Calculated properties

compound & space group & case & functional & result \\
\hline
PtCs₂As & Amm2 & - & r2SCAN+rVV10 & volume 35.1 Å³/atom \\
ZnZr₄Sc & P4/mmm & - & r2SCAN & states at the Fermi level per eV per atom of its element (Sc 3d) 0.96; states at the Fermi level per eV per atom of its element (Zr 4d) 0.98; states at the Fermi level per eV per atom of its element (Zn 3d) 0.014 \\
TiCr₂O₄ & I4₁/amd & - & r2SCAN+U & field gradient Vzz (Cr) 2.89 ×10²¹ V/m²; field gradient's asymmetry (Cr) 0.17; quadrupole coupling size (Cr) 10.5 MHz; highest NQR line (Cr) 5.27 MHz; field gradient Vzz (Ti) -0.74 ×10²¹ V/m²; field gradient's asymmetry (Ti) 0.43 \\
Th(C₂O₄)₂·4H₂O & C2/c & - & r2SCAN+rVV10 & volume 10.1 Å³/atom \\
CH2N4O & P41212 & - & r2SCAN+rVV10 & field gradient Vzz (O) 12.9 ×10²¹ V/m²; field gradient's asymmetry (O) 0.68; quadrupole coupling size (O) 7.98 MHz; highest NQR line (O) 2.23 MHz \\
Mg2IrGa6 & P-3m1 & 193Ir Mössbauer spectrum & r2SCAN & isomer shift against Ir metal (Ir) -0.54 mm/s \\
kagome Sn₂Fe₃ & - & - & r2SCAN & sizes of spin moments (with spin-orbit coupling, Fe) 2.60 μB; net spin moment (with spin-orbit coupling) 7.20 μB per formula unit \\
HgCuSeBr & Pmma & - & r2SCAN+rVV10 & distance to the next valence band 0.00 eV \\